Calculated properties

According to r2SCAN, Ca2Pd6Ge [C2/m] has an elastic constant (C44) of 23.5 GPa, an elastic constant (C55) of 42.4 GPa, an elastic constant (C66) of 43.9 GPa, an elastic constant (C15) of 4.9 GPa, an elastic constant (C25) of -0.5 GPa and an elastic constant (C35) of 2.6 GPa. According to r2SCAN, Y3TiGa12 [P4/mmm] has an elastic constant (C11) of 137 GPa, an elastic constant (C12) of 50.5 GPa, an elastic constant (C13) of 50.1 GPa, an elastic constant (C33) of 129 GPa, an elastic constant (C44) of 37.5 GPa and an elastic constant (C66) of 34.4 GPa. At the r2SCAN+U level, tetragonal GaMnMgO$_4$ [P4$_1$22] shows an elastic constant (C11) of 349 GPa, an elastic constant (C12) of 90.6 GPa, an elastic constant (C13) of 126 GPa, an elastic constant (C33) of 239 GPa, an elastic constant (C44) of 100 GPa and an elastic constant (C66) of 59.8 GPa. At the r2SCAN+U+rVV10 level, monoclinic Mn$_4$SiO$_7$TeCl$_2$ [P2$_1$/m] shows an elastic constant (C44) of 6.4 GPa, an elastic constant (C55) of 28.0 GPa, an elastic constant (C66) of 32.4 GPa, an elastic constant (C15) of -8.6 GPa, an elastic constant (C25) of -3.2 GPa and an elastic constant (C35) of -4.2 GPa. According to r2SCAN, K6Na14MgTl18 [Pm-3] has an elastic constant (C11) of 37.1 GPa, an elastic constant (C12) of 9.9 GPa and an elastic constant (C44) of 14.7 GPa. At the r2SCAN+U level, monoclinic PtNiLa$_2$O$_6$ [C2/m] (remark: elastically unstable) shows an elastic constant (C11) of 248 GPa, an elastic constant (C12) of 105 GPa, an elastic constant (C13) of 143 GPa, an elastic constant (C22) of 261 GPa, an elastic constant (C23) of 143 GPa and an elastic constant (C33) of 265 GPa. At the r2SCAN level, Pd7Cu [Fm-3m] shows an elastic constant (C11) of 222 GPa, an elastic constant (C12) of 159 GPa and an elastic constant (C44) of 87.2 GPa. According to r2SCAN+U, orthorhombic FeLuO$_3$ [Pnma] has an elastic constant (C44) of 83.4 GPa, an elastic constant (C55) of 86.6 GPa and an elastic constant (C66) of 118 GPa.